| Formula | Case | Functional | Remark | Energy relative to the polar phase [meV per 8-atom cell] |
|---|---|---|---|---|
| an NbOI2-type monolayer of NbOClI (Cl and I on alternate bridges, with the metals paired across Cl) | in a form with the cell's two metals shifted opposite ways, on its own relaxed lattice | r²SCAN+rVV10 | not checked against measurements | 2.86 |